| Crystal | Case | Functional | Remark | 0→1 transition wavenumber (Morse oscillator estimate) [cm-1] |
|---|---|---|---|---|
| α-cristobalite SiO2(101) with a single-silanol density of 4.9 nm⁻² | band of the O-H stretch of hydrogen-bonded OH bonded to Si (one mode per cell) at the reacting site after the step O-SiMe3* + MoO2Cl2 → O-MoO2Cl* + SiMe3Cl (earlier: SiMe3(NMe2) binds at O-H and loses NMe2 as HNMe2), computational cell 1.6 nm² in area | r2SCAN+rVV10 | such values missed their lab check in r2SCAN+rVV10; the product may have lower forms; rough for a hydrogen-bonded group | 3334 |